compound  space group  system  theory  remark  result
2-atom In cluster on TiN(111) capped by 1 ML O occupying the N sites of the following layer  -  lowest-energy structure lying parallel to the surface  r²SCAN+rVV10  an idealized termination  shortest In-In distance within the cluster 3.83 Å; shortest distance to a surface O atom 2.35 Å; net Bader charge on the cluster 1.61 e; net Hirshfeld spin moment on the cluster 0.0 μB; adhesion energy against the free cluster frozen in this shape (positive if bound) 4.29 eV
the gas-phase ligand exchange RhF6 + Si2H6 → RhHF5 + SiH3SiH2F  -  -  ωB97M-V//ωB97X-D3(BJ)  not checked against measurements; a species has a lower, rearranged form  reaction enthalpy at 298 K -190.3 kJ/mol; Gibbs energy of reaction at 100 °C and 1 bar -211.6 kJ/mol; Gibbs energy of reaction at 200 °C and 1 bar -216.8 kJ/mol; Gibbs energy of reaction at 300 °C and 1 bar -221.9 kJ/mol; Gibbs energy of reaction at 400 °C and 1 bar -226.8 kJ/mol
BH2N(CH3)2 adsorbate on Mo(111)  -  -  r²SCAN+rVV10//rev-vdW-DF2  the same calculation in rev-vdW-DF2 missed its lab check on binding energies  harmonic free energy of adsorption at 10 Pa (200 °C) -0.95 eV; harmonic free energy of adsorption at 10 Pa (300 °C) -0.67 eV; harmonic free energy of adsorption at 10 Pa (400 °C) -0.40 eV
amorphous InGaZnO4 cooled from the melt at 3 K/ps  -  In atom (neighbours O at 2.01, 2.03, 2.17 and 2.54 Å; H at 1.82 Å; nearest metal Ga at 2.97 Å; 1.62 Å from the defect) at an O vacancy holding one H (charge 0; as H on metal; the missing O was bonded to 2 In, 1 Ga and 1 Zn; nearest metals In at 1.6 Å, Ga at 2.3 Å, Zn at 2.3 Å, In at 2.4 Å and Ga at 3.4 Å)  HSE06 on r²SCAN geometries  not checked against measurements; a learned potential made the glass; it may ionize in a larger cell; this method's Ga and In couplings were 30 to 70% too small in two measured radicals; the isotropic part lacks core polarization; this form is never the stable one in HSE06  isotropic ¹¹⁵In hyperfine coupling -60.9 MHz; principal ¹¹⁵In hyperfine value (smallest in size) -45.6 MHz; principal ¹¹⁵In hyperfine value (middle in size) -67.7 MHz; principal ¹¹⁵In hyperfine value (largest in size) -69.3 MHz
Si(100)-(2×1), with one F on each dimer atom  -  etch step (*Si)2(*SiF)SiF + H(g) → (*Si)(*SiF)SiHF + *Si• (H• breaking the Si-Si back bond), 1.18 nm² cell  RPBE//r²SCAN+rVV10  not checked against measurements  reaction energy (from the separated reactants to the product) -0.95 eV
gas-phase reaction Si2Cl6 → SiCl4 + SiCl2  -  -  optB88-vdW//PBE0-D3(BJ)  the same calculation in ωB97M-V missed its lab check on main-group barriers  activation enthalpy at 298 K (one step) 172.7 kJ/mol
α-alumina  R-3c, rhombohedral  vacancy–scandium complex (Va_Al–Sc_Al), in the energetically most favorable arrangement on its migration route  DFT-r2SCAN  a rival form or path lies close; not checked against measurements  lowest principal value of the elastic dipole (positive if it expands the crystal) (charge -3, Fermi level at the valence band top) 2.6 eV; middle principal value of the elastic dipole (positive if it expands the crystal) (charge -3, Fermi level at the valence band top) 32.0 eV; highest principal value of the elastic dipole (positive if it expands the crystal) (charge -3, Fermi level at the valence band top) 32.0 eV
Ir_4 on clean AlN(10-10)  -  putative global minimum, unreacted with the surface  rev-vdW-DF2  the same calculation in r2SCAN+rVV10 missed its lab check; a larger cell may hold a lower, longer shape; the flat form isn't level  binding energy per atom against isolated adatoms (positive if bound) 1.54 eV; energy to detach one atom as an isolated adatom 1.75 eV; energy per atom relative to the bulk metal 2.12 eV; binding energy per atom against free atoms (positive if bound) 5.59 eV; energy to split into adsorbed clusters of 2 and 2 atoms 1.96 eV
Hf(OtBu)4 adsorbed on hydroxylated anatase TiO2(001), with 4.7 terminal OH per nm²  -  associative (non-dissociative) adsorption at 0.39 nm⁻²  r²SCAN+rVV10  not checked against measurements; the real surface's reconstruction is left out; at best metastable, as a reacted form is lower in r2SCAN+rVV10  adsorption energy (negative if bound) -1.44 eV
the fourth intermediate in the aqueous cleavage of the Si-O bond of SiF3-OSiH3 (a cluster model of SiO2) by H2PO4⁻  -  3 further explicit waters, etchant at 1 mol/L, associative path; at this point: adduct  ωB97M-V/SMD//B3LYP-D4  -  Si-O Wiberg bond order (bond to the leaving group) 0.37; intrinsic atomic orbital charge on the central Si 1.94 e; intrinsic atomic orbital charge on the leaving O -0.84 e
crystalline Si3Ge (P-4m2) with 7.5×10²⁰ cm⁻³ of Al impurities at 6.25% Ge-site occupancy  -  ordered alloy, neutral dopants in a periodic supercell, undoped r2SCAN lattice parameters, without SOC  LAK on r²SCAN geometries  the same calculation in HSE06 missed its lab check  theoretical change in the band gap on doping (between the host-like band edges) -0.031 eV
indium gallium oxide (amorphous, 1 In per 5 Ga)  -  O atom (bonded to 3 Ga; 3.19 Å from the defect) at interstitial H (charge -1; as a hydroxyl; nearest metals Ga at 2.6 Å, Ga at 2.6 Å, In at 2.8 Å, Ga at 3.1 Å and Ga at 3.1 Å)  LAK on r²SCAN geometries  such values missed their lab check; a learned potential made the glass; metals trap two of the electrons, and in HSE06 such forms are almost never as stable as charge +1  quadrupole coupling C_Q of ¹⁷O 4.80 MHz
LaSi2  I41/amd  off-center C on Si's site  DFT-PBEsol  not checked against measurements; a host atom left its site as it relaxed  formation energy relative to that of C's most stable site (extreme La-rich limit, where a native defect costs no energy) 0.00 eV; formation energy relative to that of C's most stable site (extreme Si-rich limit, where a native defect costs no energy) 0.74 eV; formation energy relative to that of C's most stable site (chemical potentials midway between their two extremes) 0.01 eV
Ta(NH)Cl3* → TaNCl3* + H* on the N-terminated ε-TaN(10-11) surface  -  -  optB88-vdW//rev-vdW-DF2  this method puts whole depositions too far uphill  reaction energy (each species adsorbed separately) -1.01 eV
N_O in amorphous In-Ga-Zn-O (In:Ga:Zn = 2:1:2)  -  E_F = E_CBM, chemical potentials from ½N2 and ½O2, O site with bonds of 1.94 Å to Ga, 1.98 and 1.99 Å to Zn and 2.22 Å to In before substitution  HISS  a learned potential made the glass; not checked against measurements, and a related check on crystals missed; a single hole may be bound too weakly; one site in one model; includes a lasting rearrangement of the glass  formation energy (charge 0) 5.09 eV
the reaction MoI* + H* → Mo* + HI* on Si-terminated Mo3Si(110)  -  -  r²SCAN+rVV10//rev-vdW-DF2  the same calculation in rev-vdW-DF2 missed its lab check; probably too high; no saddle, and the path may rise further  energy of the proposed path's top above the separately adsorbed reactants 2.03 eV
aqueous Si–Si hydrolysis of the silicon model cluster Si(OH)3–SiH2OH  -  associative mechanism, in pure water, 3 extra water molecules treated explicitly  ωB97M-V/C-PCM//B3LYP-D4  this method missed its lab check  Gibbs energy of the reactant complex relative to the separated reactants (25 °C) 3.4 kJ/mol; Gibbs energy of the first intermediate relative to the separated reactants (adduct, 25 °C) 92.3 kJ/mol; Gibbs energy of the second intermediate relative to the separated reactants (adduct, 25 °C) 48.0 kJ/mol; Gibbs energy of the third transition state relative to the separated reactants (Si-Si breaks and H transfer, 25 °C) 110.4 kJ/mol; Gibbs energy of the third intermediate relative to the separated reactants (with the bond broken and a new group on the center, 25 °C) 56.4 kJ/mol; Gibbs energy of the fourth transition state relative to the separated reactants (3 H transfers, 25 °C) 79.8 kJ/mol
gaseous BOF  -  name: fluorooxoboron  ωB97M-V//ωB97X-D3(BJ)  the ion is at best metastable  B 2s share of the extra electron's orbital in the relaxed anion 36 %; B 2p share of the extra electron's orbital in the relaxed anion 22 %; O 2p share of the extra electron's orbital in the relaxed anion 14 %; F 2p share of the extra electron's orbital in the relaxed anion 6 %; share of the extra electron's orbital in the relaxed anion that lies outside the free atoms' occupied shells 21 %; root-mean-square radius of the extra electron's orbital in the relaxed anion 2.0 Å
GaN (11-20) surface, otherwise clean  -  reaction NH2* → NH* + H* (decomposition of an adsorbed fragment; the group's H moves to a surface N atom that is three or more bonds from its site, and its N atom bonds to a surface Ga atom that is two bonds from its site) at two bonded surface atoms (Ga-NH2 and N-H), 1.14 nm² surface cell  transition-state theory on rev-vdW-DF2//r²SCAN+rVV10  r2SCAN+rVV10 missed its lab check on barriers  log10 of the rate constant of crossing the barrier in s⁻¹ (700 °C) 4.8; log10 of the rate constant of crossing the barrier in s⁻¹ (900 °C) 6.1; log10 of the rate constant of crossing the barrier in s⁻¹ (1100 °C) 7.1
bare Pt(111)  -  C atom (in C5H5Ru; bonded to H, 2 C and Ru; one of 5 alike) of the adsorbed product of the step RuCp2 → Ru(C5H5)* + C5H5*, coverage 0.94 per nm²  RPBE ΔSCF on r²SCAN+rVV10 geometries  not checked against measurements; the program warned about the relaxation's electronic state; the product may have lower forms  core-level C 1s binding-energy shift (relative to C bonded to H, 2 C and Ru in gaseous RuCp2, after adding the adsorbate-free surface's work function) -0.07 eV
BBr2I → BBrI + Br (gas phase)  -  -  ωB97M-V//ωB97X-D3(BJ)  not checked against measurements  bond dissociation energy at 0 K 4.21 eV
reaction MoH(NH3)Cp2* → MoH(NH2)Cp2* + H* on Mo/N-terminated β-Mo2N(001)  -  -  rev-vdW-DF2  this method missed its lab check  activation barrier from the adsorbed reactant 1.20 eV
isolated neutral Cd–Sb diatomic system  -  minimum-energy electronic state among those found  scalar-relativistic r²SCAN  -  highest occupied orbital energy (2.4 Å apart) -4.33 eV; highest occupied orbital energy (2.6 Å apart) -4.43 eV; highest occupied orbital energy (2.8 Å apart) -4.58 eV
Rh(C2H4)2Cp adsorbed on Rh(111) precovered with 1.3 (Cp) per nm²  -  surface cell area 1.57 nm²  rev-vdW-DF2  -  net Bader charge on the adsorbate -0.03 e; work function change on adsorption -0.53 eV; highest harmonic wavenumber of the adsorbate 3109 cm-1